{"compound": "an isolated pair of neutral Ba and Os atoms", "system": "lowest electronic state found, relative to the separate atoms", "method": "scalar-relativistic ωB97M-V", "remark": "not checked against measurements; lacks spin-orbit coupling, which matters here", "interaction energy (2 Å apart) [eV]": 0.221, "interaction energy (2.2 Å apart) [eV]": -1.278}
{"compound": "an isolated pair of neutral O and Pb atoms", "system": "lowest electronic state found, relative to the separate atoms", "method": "scalar-relativistic CCSD(T)", "remark": "not checked against measurements; lacks spin-orbit coupling, which matters here", "interaction energy (1.5 Å apart) [eV]": 0.768, "interaction energy (1.6 Å apart) [eV]": -2.302, "interaction energy (1.8 Å apart) [eV]": -4.818}
{"compound": "two-atom system of uncharged He and S in free space", "system": "most stable electronic state found, E = 0 for the dissociated atoms", "method": "scalar-relativistic MP2", "remark": "not checked against measurements", "interaction energy (1.2 Å apart) [eV]": 3.148, "interaction energy (1.3 Å apart) [eV]": 2.450, "interaction energy (1.4 Å apart) [eV]": 2.087, "interaction energy (1.5 Å apart) [eV]": 1.899, "interaction energy (1.6 Å apart) [eV]": 1.802, "interaction energy (1.8 Å apart) [eV]": 1.144}
{"compound": "an isolated pair of neutral He and Mn atoms", "system": "lowest electronic state found, relative to the separate atoms", "method": "scalar-relativistic ωB97M-V", "remark": "not checked against measurements", "interaction energy (0.25 Å apart) [eV]": 750.3, "interaction energy (0.3 Å apart) [eV]": 494.2, "interaction energy (0.35 Å apart) [eV]": 335.6, "interaction energy (0.4 Å apart) [eV]": 234.8, "interaction energy (0.45 Å apart) [eV]": 169.1, "interaction energy (0.5 Å apart) [eV]": 125.1}
{"compound": "two-atom system of uncharged Be and Si in free space", "system": "most stable electronic state found, E = 0 for the dissociated atoms", "method": "scalar-relativistic ωB97M-V", "remark": "not checked against measurements", "interaction energy (0.05 Å apart) [eV]": 11512.6, "interaction energy (0.07 Å apart) [eV]": 7364.5, "interaction energy (0.1 Å apart) [eV]": 4395.7, "interaction energy (0.125 Å apart) [eV]": 3091.8, "interaction energy (0.15 Å apart) [eV]": 2280.8, "interaction energy (0.2 Å apart) [eV]": 1381.3}
{"compound": "two-atom system of uncharged V and Ag in free space", "system": "most stable electronic state found, E = 0 for the dissociated atoms", "method": "scalar-relativistic LDA", "remark": "not checked against measurements", "interaction energy (2 Å apart) [eV]": -0.778, "interaction energy (2.2 Å apart) [eV]": -1.795, "interaction energy (2.4 Å apart) [eV]": -2.130}
{"compound": "an isolated pair of neutral In and Ir atoms", "system": "lowest electronic state found, relative to the separate atoms", "method": "scalar-relativistic LDA", "remark": "not checked against measurements", "interaction energy (0.4 Å apart) [eV]": 8271.2, "interaction energy (0.45 Å apart) [eV]": 5735.1, "interaction energy (0.5 Å apart) [eV]": 4103.5, "interaction energy (0.6 Å apart) [eV]": 2250.5, "interaction energy (0.7 Å apart) [eV]": 1287.1, "interaction energy (0.8 Å apart) [eV]": 753.4}
{"compound": "two-atom system of uncharged Cr and Ni in free space", "system": "most stable electronic state found, E = 0 for the dissociated atoms", "method": "scalar-relativistic ωB97M-V", "remark": "not checked against measurements", "interaction energy (2 Å apart) [eV]": -0.576}
{"compound": "two-atom system of uncharged Rh and Re in free space", "system": "most stable electronic state found, E = 0 for the dissociated atoms", "method": "scalar-relativistic MP2", "remark": "not checked against measurements; lacks spin-orbit coupling, which matters here; less sure, as one determinant describes the pair poorly", "interaction energy (2 Å apart) [eV]": -1.500, "interaction energy (2.2 Å apart) [eV]": -2.492}
{"compound": "two-atom system of uncharged P and Ir in free space", "system": "most stable electronic state found, E = 0 for the dissociated atoms", "method": "scalar-relativistic ωB97M-V", "remark": "not checked against measurements", "interaction energy (0.25 Å apart) [eV]": 10679.2, "interaction energy (0.3 Å apart) [eV]": 6821.6, "interaction energy (0.35 Å apart) [eV]": 4577.5, "interaction energy (0.4 Å apart) [eV]": 3178.8, "interaction energy (0.45 Å apart) [eV]": 2251.3, "interaction energy (0.5 Å apart) [eV]": 1622.4}
{"compound": "an isolated pair of neutral As and Bi atoms", "system": "lowest electronic state found, relative to the separate atoms", "method": "scalar-relativistic MP2", "remark": "not checked against measurements; lacks spin-orbit coupling, which matters here", "interaction energy (1.8 Å apart) [eV]": 4.218, "interaction energy (2 Å apart) [eV]": -0.746, "interaction energy (2.2 Å apart) [eV]": -2.617}
{"compound": "two-atom system of uncharged Cl and Y in free space", "system": "most stable electronic state found, E = 0 for the dissociated atoms", "method": "scalar-relativistic ωB97M-V", "remark": "not checked against measurements", "interaction energy (0.2 Å apart) [eV]": 11983.5, "interaction energy (0.25 Å apart) [eV]": 7331.9, "interaction energy (0.3 Å apart) [eV]": 4795.5, "interaction energy (0.35 Å apart) [eV]": 3328.0, "interaction energy (0.4 Å apart) [eV]": 2401.0, "interaction energy (0.45 Å apart) [eV]": 1719.1}
{"compound": "two-atom system of uncharged Nb and Mo in free space", "system": "most stable electronic state found, E = 0 for the dissociated atoms", "method": "scalar-relativistic r2SCAN", "remark": "not checked against measurements", "interaction energy (0.3 Å apart) [eV]": 10344.3, "interaction energy (0.35 Å apart) [eV]": 7010.9, "interaction energy (0.4 Å apart) [eV]": 4992.1, "interaction energy (0.45 Å apart) [eV]": 3504.6, "interaction energy (0.5 Å apart) [eV]": 2514.7, "interaction energy (0.6 Å apart) [eV]": 1406.8}
{"compound": "two-atom system of uncharged Mg and Se in free space", "system": "most stable electronic state found, E = 0 for the dissociated atoms", "method": "scalar-relativistic LDA", "remark": "not checked against measurements", "interaction energy (1.8 Å apart) [eV]": -0.407, "interaction energy (2 Å apart) [eV]": -2.182, "interaction energy (2.2 Å apart) [eV]": -2.670}
{"compound": "isolated neutral Y–Y atom pair", "system": "most stable electronic state found, E = 0 for the dissociated atoms", "method": "scalar-relativistic PBE0", "remark": "not checked against measurements", "interaction energy (2.2 Å apart) [eV]": 0.126, "interaction energy (2.4 Å apart) [eV]": -0.540, "interaction energy (2.6 Å apart) [eV]": -1.055}
{"compound": "two-atom system of uncharged Co and Sb in free space", "system": "most stable electronic state found, E = 0 for the dissociated atoms", "method": "scalar-relativistic LDA", "remark": "not checked against measurements", "interaction energy (1.3 Å apart) [eV]": 36.71, "interaction energy (1.4 Å apart) [eV]": 22.06, "interaction energy (1.5 Å apart) [eV]": 12.33, "interaction energy (1.6 Å apart) [eV]": 6.111, "interaction energy (1.8 Å apart) [eV]": -0.281, "interaction energy (2 Å apart) [eV]": -2.572}
{"compound": "an isolated pair of neutral Li and Sr atoms", "system": "lowest electronic state found, relative to the separate atoms", "method": "scalar-relativistic PBE0", "remark": "not checked against measurements", "interaction energy (1.4 Å apart) [eV]": 9.312, "interaction energy (1.5 Å apart) [eV]": 6.963, "interaction energy (1.6 Å apart) [eV]": 5.350, "interaction energy (1.8 Å apart) [eV]": 3.383, "interaction energy (2 Å apart) [eV]": 2.235, "interaction energy (2.2 Å apart) [eV]": 1.462}
{"compound": "an isolated pair of neutral Cu and Zr atoms", "system": "lowest electronic state found, relative to the separate atoms", "method": "scalar-relativistic PBE0", "remark": "not checked against measurements", "interaction energy (0.6 Å apart) [eV]": 1019.7, "interaction energy (0.7 Å apart) [eV]": 551.4, "interaction energy (0.8 Å apart) [eV]": 312.4, "interaction energy (0.9 Å apart) [eV]": 185.7, "interaction energy (1 Å apart) [eV]": 114.2, "interaction energy (1.1 Å apart) [eV]": 71.19}
{"compound": "two-atom system of uncharged Ga and Hg in free space", "system": "most stable electronic state found, E = 0 for the dissociated atoms", "method": "scalar-relativistic ωB97M-V", "remark": "not checked against measurements", "interaction energy (0.8 Å apart) [eV]": 525.5, "interaction energy (0.9 Å apart) [eV]": 326.6, "interaction energy (1 Å apart) [eV]": 207.9, "interaction energy (1.1 Å apart) [eV]": 131.9, "interaction energy (1.2 Å apart) [eV]": 84.30, "interaction energy (1.3 Å apart) [eV]": 54.08}
{"compound": "two-atom system of uncharged Zn and Pt in free space", "system": "most stable electronic state found, E = 0 for the dissociated atoms", "method": "scalar-relativistic r2SCAN", "remark": "not checked against measurements; lacks spin-orbit coupling, which matters here", "interaction energy (1.6 Å apart) [eV]": 8.710, "interaction energy (1.8 Å apart) [eV]": 1.628, "interaction energy (2 Å apart) [eV]": -0.931, "interaction energy (2.2 Å apart) [eV]": -1.599}
{"compound": "two-atom system of uncharged Al and Ir in free space", "system": "most stable electronic state found, E = 0 for the dissociated atoms", "method": "scalar-relativistic r2SCAN", "remark": "not checked against measurements", "interaction energy (0.25 Å apart) [eV]": 9389.9, "interaction energy (0.3 Å apart) [eV]": 5994.5, "interaction energy (0.35 Å apart) [eV]": 4024.1, "interaction energy (0.4 Å apart) [eV]": 2805.9, "interaction energy (0.45 Å apart) [eV]": 1998.7, "interaction energy (0.5 Å apart) [eV]": 1445.2}
{"compound": "an isolated pair of neutral Ne and K atoms", "system": "lowest electronic state found, relative to the separate atoms", "method": "scalar-relativistic Hartree-Fock", "remark": "not checked against measurements", "interaction energy (0.125 Å apart) [eV]": 9683.3, "interaction energy (0.15 Å apart) [eV]": 7116.7, "interaction energy (0.2 Å apart) [eV]": 4155.5, "interaction energy (0.25 Å apart) [eV]": 2608.6, "interaction energy (0.3 Å apart) [eV]": 1745.8, "interaction energy (0.35 Å apart) [eV]": 1236.4}
{"compound": "two-atom system of uncharged Sb and La in free space", "system": "most stable electronic state found, E = 0 for the dissociated atoms", "method": "scalar-relativistic r2SCAN", "remark": "not checked against measurements; r2SCAN's free La atom has a configuration that isn't the lowest in CCSD(T)", "interaction energy (1.2 Å apart) [eV]": 145.6, "interaction energy (1.3 Å apart) [eV]": 101.5, "interaction energy (1.4 Å apart) [eV]": 71.02, "interaction energy (1.5 Å apart) [eV]": 49.46, "interaction energy (1.6 Å apart) [eV]": 33.99, "interaction energy (1.8 Å apart) [eV]": 15.33}
{"compound": "two-atom system of uncharged P and Xe in free space", "system": "most stable electronic state found, E = 0 for the dissociated atoms", "method": "scalar-relativistic r2SCAN", "remark": "not checked against measurements", "interaction energy (0.25 Å apart) [eV]": 8495.6, "interaction energy (0.3 Å apart) [eV]": 5670.8, "interaction energy (0.35 Å apart) [eV]": 3876.0, "interaction energy (0.4 Å apart) [eV]": 2719.7, "interaction energy (0.45 Å apart) [eV]": 1976.4, "interaction energy (0.5 Å apart) [eV]": 1482.5}
{"compound": "two-atom system of uncharged Ag and Cd in free space", "system": "most stable electronic state found, E = 0 for the dissociated atoms", "method": "scalar-relativistic LDA", "remark": "not checked against measurements", "interaction energy (0.35 Å apart) [eV]": 8702.9, "interaction energy (0.4 Å apart) [eV]": 5987.1, "interaction energy (0.45 Å apart) [eV]": 4314.4, "interaction energy (0.5 Å apart) [eV]": 3206.9, "interaction energy (0.6 Å apart) [eV]": 1827.2, "interaction energy (0.7 Å apart) [eV]": 1042.0}
{"compound": "two-atom system of uncharged Mg and Bi in free space", "system": "most stable electronic state found, E = 0 for the dissociated atoms", "method": "scalar-relativistic ωB97M-V", "remark": "not checked against measurements", "interaction energy (0.6 Å apart) [eV]": 851.4, "interaction energy (0.7 Å apart) [eV]": 515.6, "interaction energy (0.8 Å apart) [eV]": 326.1, "interaction energy (0.9 Å apart) [eV]": 207.0}
{"compound": "an isolated pair of neutral Tc and Ba atoms", "system": "lowest electronic state found, relative to the separate atoms", "method": "scalar-relativistic CCSD(T)", "remark": "not checked against measurements", "interaction energy (0.9 Å apart) [eV]": 421.7, "interaction energy (1 Å apart) [eV]": 271.4, "interaction energy (1.1 Å apart) [eV]": 173.7, "interaction energy (1.2 Å apart) [eV]": 112.0, "interaction energy (1.3 Å apart) [eV]": 72.02, "interaction energy (1.4 Å apart) [eV]": 45.55}
{"compound": "two-atom system of uncharged Br and Sn in free space", "system": "most stable electronic state found, E = 0 for the dissociated atoms", "method": "scalar-relativistic PBE0", "remark": "not checked against measurements", "interaction energy (0.3 Å apart) [eV]": 10409.7, "interaction energy (0.35 Å apart) [eV]": 7070.8, "interaction energy (0.4 Å apart) [eV]": 4994.3, "interaction energy (0.45 Å apart) [eV]": 3515.0, "interaction energy (0.5 Å apart) [eV]": 2543.1, "interaction energy (0.6 Å apart) [eV]": 1442.0}
{"compound": "an isolated pair of neutral Br and Rb atoms", "system": "lowest electronic state found, relative to the separate atoms", "method": "scalar-relativistic r2SCAN", "remark": "not checked against measurements", "interaction energy (0.7 Å apart) [eV]": 650.7, "interaction energy (0.8 Å apart) [eV]": 401.8, "interaction energy (0.9 Å apart) [eV]": 262.6, "interaction energy (1 Å apart) [eV]": 177.0, "interaction energy (1.1 Å apart) [eV]": 120.5, "interaction energy (1.2 Å apart) [eV]": 82.65}
{"compound": "two-atom system of uncharged Cl and Tc in free space", "system": "most stable electronic state found, E = 0 for the dissociated atoms", "method": "scalar-relativistic r2SCAN", "remark": "not checked against measurements; r2SCAN's free Tc atom has a configuration that isn't the lowest in CCSD(T)", "interaction energy (0.9 Å apart) [eV]": 177.9, "interaction energy (1 Å apart) [eV]": 109.4, "interaction energy (1.1 Å apart) [eV]": 69.03, "interaction energy (1.2 Å apart) [eV]": 43.57, "interaction energy (1.3 Å apart) [eV]": 27.22, "interaction energy (1.4 Å apart) [eV]": 16.43}
{"compound": "an isolated pair of neutral P atoms", "system": "lowest electronic state found, relative to the separate atoms", "method": "scalar-relativistic MP2", "remark": "not checked against measurements", "interaction energy (1.5 Å apart) [eV]": 0.514, "interaction energy (1.6 Å apart) [eV]": -2.331, "interaction energy (1.8 Å apart) [eV]": -4.641}
{"compound": "two-atom system of uncharged Sc and Ru in free space", "system": "most stable electronic state found, E = 0 for the dissociated atoms", "method": "scalar-relativistic MP2", "remark": "not checked against measurements", "interaction energy (0.7 Å apart) [eV]": 525.4, "interaction energy (0.8 Å apart) [eV]": 297.5, "interaction energy (0.9 Å apart) [eV]": 171.0, "interaction energy (1 Å apart) [eV]": 99.70, "interaction energy (1.1 Å apart) [eV]": 57.55, "interaction energy (1.2 Å apart) [eV]": 31.59}